{"compound": "cesium antimony chloride (Cs3Sb2Cl9)", "space_group": "R3m, rhombohedral", "method": "r2SCAN+rVV10", "net magnetic moment μ [Bohr magnetons per atom]": 0.00}
{"compound": "BaSm2O4", "space_group": "Pnma, orthorhombic", "method": "r2SCAN+rVV10", "incompressibility [GPa]": 114}
{"compound": "SrAs2O6", "space_group": "P-31m", "method": "r²SCAN", "incompressibility [GPa]": 125}
{"compound": "Au3Cl3F4", "space_group": "P-1, triclinic", "method": "r2SCAN+rVV10", "theoretical minimum vertical gap between the valence and conduction bands [eV]": 1.12}
{"compound": "YCd2", "space_group": "I4/mmm, tetragonal", "method": "r²SCAN", "E_form [eV per atom]": -0.32}
{"compound": "FeSbSe", "space_group": "Pmn21", "method": "r²SCAN", "net magnetic moment μ [Bohr magnetons per atom]": 0.00}
{"compound": "Na3Y3Te2Se4", "space_group": "R3m, rhombohedral", "method": "r²SCAN", "theoretical electronic band gap [eV]": 1.51}
{"compound": "CsLi3Cd2Te4", "space_group": "I-4m2", "method": "HSE", "theoretical minimum vertical gap between the valence and conduction bands [eV]": 2.40}
{"compound": "Ra3PbO5", "space_group": "P4/ncc, tetragonal", "method": "r²SCAN", "V/N [Å³ per atom]": 21.1}
{"compound": "strontium uranate (SrUO4)", "space_group": "R-3m, rhombohedral", "method": "r²SCAN", "incompressibility [GPa]": 147}
{"compound": "Cs2ReSe4", "space_group": "Pnma, orthorhombic", "method": "HSE", "theoretical electronic band gap [eV]": 0.00}
{"compound": "AlVF6", "space_group": "R-3, rhombohedral", "method": "r2SCAN+U", "V/N [Å³ per atom]": 11.6}
{"compound": "LiV3O4", "space_group": "Pmmm, orthorhombic", "method": "r2SCAN+U", "E_form [eV per atom]": -2.31}
{"compound": "Nb5C3Te4", "space_group": "P-3m1, trigonal", "method": "GGA-PBE", "V/N [Å³ per atom]": 20.2}
{"compound": "vanadium tetraphosphide (VP4)", "space_group": "C2/c, monoclinic", "method": "r²SCAN", "E_form [eV per atom]": -0.45}
{"compound": "Heusler Cu2TiIn", "space_group": "Fm-3m, cubic", "method": "r²SCAN", "E_form [eV per atom]": -0.16}
{"compound": "ordered K0.4Na1.6O", "space_group": "I4/m, tetragonal", "method": "r²SCAN", "net magnetic moment μ [Bohr magnetons per atom]": 0.00}
{"compound": "Li2MgSiSe4", "space_group": "Pmn21, orthorhombic", "method": "DD-r2SCANH with spin-orbit coupling", "DD-r²SCANH direct–fundamental gap difference Eg,dir − Eg [eV]": 0.00}
{"compound": "LuGeCl7", "space_group": "P-3, trigonal", "method": "a fit to the RPA's screening (on r2SCAN's bands)", "reciprocal screening length [Å⁻¹]": 1.20}
{"compound": "Li2MgCl4", "space_group": "I-42m, tetragonal", "method": "r2SCAN+rVV10", "V/N [Å³ per atom]": 23.0}
{"compound": "Pd(BF4)F", "space_group": "Cmcm, orthorhombic", "method": "r²SCAN", "mass per unit volume [g/cm³]": 3.09, "formation energy ΔEcp relative to the most competing phases [meV atom⁻¹]": 27, "atomization energy per atom [eV per atom]": 4.40}
{"compound": "AgCd2GaS4", "space_group": "Pmn21, orthorhombic", "method": "HSEsol", "net magnetic moment μ [Bohr magnetons per atom]": 0.00}
{"compound": "vacancy-ordered double perovskite Cs2TeBr6", "space_group": "Fm-3m", "method": "diffusion Monte Carlo on cohesion (with LDA's fixed nodes)", "diffusion Monte Carlo cohesive energy [eV per atom]": 2.57}
{"compound": "CaAl2Se4", "space_group": "I-4", "method": "GGA-PBE", "theoretical electronic band gap [eV]": 2.98}